crystal; system; theory; remark; intrinsic switching field from the maximum slope of the energy path, forward [MV/cm]; intrinsic coercive field from the maximum slope of the switching path, backward [MV/cm]
vacancy-compensated La-doped Pca2₁ Hf0.25Zr0.75O2, La on 6.25% of cation sites and vacancies on 1.56% of O sites; stress-free, one quasi-random Zr23Hf7La2O63 cell, uniform polarization reversal with the polar and spacer layers swapping roles; LDA; "the same calculation in r2SCAN+rVV10 missed its lab check; real films switch at far lower fields"; 8.4; 3.4